DFT results

CdHgSeTe [R3m] | PBE0 | calculated E<sub>g</sub> 0.76 eV